{"compound": "monoclinic In2PdRh2S2", "space_group": "C2/m", "method": "DFT-HSE06", "atomic volume [Å3/atom]": 18}
{"compound": "delta-SnAu", "space_group": "P6_3/mmc", "system": "(10-10)-oriented surface", "method": "RPBE", "remark": "relaxed again to a volume 9% larger than its try's", "oxygen adsorption energy calculated with the RPBE functional [eV]": 0.91, "energy of adsorption of OOH (GGA-RPBE) [eV]": 3.44, "energy of adsorption of O minus that of OOH using the Hammer–Hansen–Nørskov revised PBE (RPBE) functional [eV]": -2.53}
{"compound": "L12 AgCu3", "method": "RPA on RPBE's orbitals, for r²SCAN+rVV10's lowest face", "E_surf (RPA) [J m⁻²]": 1.53}
{"compound": "hexagonal Mo2W2C3", "space_group": "P6_3/mmc", "method": "DFT-r2SCAN", "magnetization M [μ_B/atom]": 0.0}